First-principles data

## Mn3InGaAs4 (No. 156)
r2SCAN+rVV10 results
ρ: 5.47 g cm⁻³
formation energy ΔEcp relative to the most competing phases: 175 meV atom⁻¹
atomization energy per atom: 3.38 eV/atom
total density of states (TDOS) at EF: 0.18 per eV per atom

## MgSiO3 (P-1)
DFT (r2SCAN) results
ρ: 3.32 g cm⁻³
formation energy ΔEcp relative to the most competing phases: 20 meV atom⁻¹
atomization energy per atom: 6.03 eV/atom
measured: MgSiO3 (enstatite, Pbca): density 3190 kg/m³

## Zr2WN4 (No. 12)
DFT (r2SCAN) results
ρ: 8.06 g cm⁻³
atomization energy per atom: 6.82 eV/atom
total density of states (TDOS) at EF: 0.169 per eV per atom

## Mn4VO10 (No. 136)
r2SCAN+U results
ρ: 5.08 g cm⁻³
formation energy ΔEcp relative to the most competing phases: 11 meV atom⁻¹

## Ru3Si (No. 51)
DFT (r2SCAN) results
ρ: 10.58 g cm⁻³
formation energy ΔEcp relative to the most competing phases: 51 meV atom⁻¹
atomization energy per atom: 6.17 eV/atom
total density of states (TDOS) at EF: 0.57 per eV per atom

## AlSi2C2N (No. 36)
r2SCAN+rVV10 results
ρ: 3.24 g cm⁻³
formation energy ΔEcp relative to the most competing phases: 41 meV atom⁻¹
atomization energy per atom: 6.33 eV/atom

## AgTaS3 (No. 63)
DFT (r2SCAN) results
ρ: 6.87 g cm⁻³
formation energy ΔEcp relative to the most competing phases: 12 meV atom⁻¹
atomization energy per atom: 4.71 eV/atom
total density of states (TDOS) at EF: 0.01 per eV per atom
measured: AgTaS3 (phase not stated): density 6.82 g/cm³ (orthorhombic, layered)

## RbSrBr3 (No. 62)
DFT (r2SCAN) results
ρ: 3.54 g cm⁻³
formation energy ΔEcp relative to the most competing phases: 9 meV atom⁻¹
atomization energy per atom: 3.57 eV/atom

## GeSiN2S (C2)
r2SCAN+rVV10 results
ρ: 3.66 g cm⁻³
formation energy ΔEcp relative to the most competing phases: 64 meV atom⁻¹
atomization energy per atom: 5.04 eV/atom

## Pr2B4O8ICl (No. 1)
r2SCAN+rVV10 results
ρ: 4.50 g cm⁻³
formation energy ΔEcp relative to the most competing phases: 38 meV atom⁻¹

## YVCo3 (No. 129)
DFT (r2SCAN) results
ρ: 6.81 g cm⁻³
formation energy ΔEcp relative to the most competing phases: 93 meV atom⁻¹
atomization energy per atom: 4.65 eV/atom
total density of states (TDOS) at EF: 0.91 per eV per atom

## Cs3RbAu4 (Im-3m)
DFT (r2SCAN) results
ρ: 6.95 g cm⁻³
formation energy ΔEcp relative to the most competing phases: 13 meV atom⁻¹
atomization energy per atom: 2.40 eV/atom

## silicon(IV) oxide (SiO2) (No. 12)
DFT (r2SCAN) results
ρ: 4.08 g cm⁻³
formation energy ΔEcp relative to the most competing phases: 195 meV atom⁻¹
atomization energy per atom: 6.28 eV/atom
measured: SiO2 (phase not stated): density 2.65 g/cm³ (crystalline), cohesive energy 1864.9 kJ/mol, or 6.4428 eV per atom (enthalpy of atomisation at 298 K)

## MnPd5 (P6/mmm)
DFT (r2SCAN) results
ρ: 9.60 g cm⁻³
formation energy ΔEcp relative to the most competing phases: 321 meV atom⁻¹
atomization energy per atom: 3.89 eV/atom
total density of states (TDOS) at EF: 0.80 per eV per atom

## Sc29Ta8Ag38Al5 (I-42m)
DFT (r2SCAN) results
ρ: 7.61 g cm⁻³
formation energy ΔEcp relative to the most competing phases: 58 meV atom⁻¹
atomization energy per atom: 4.07 eV/atom
total density of states (TDOS) at EF: 0.66 per eV per atom

## Cu2ZnAs2 (P-421m)
r2SCAN+rVV10 results
ρ: 6.67 g cm⁻³
formation energy ΔEcp relative to the most competing phases: 115 meV atom⁻¹
atomization energy per atom: 3.22 eV/atom
total density of states (TDOS) at EF: 0.50 per eV per atom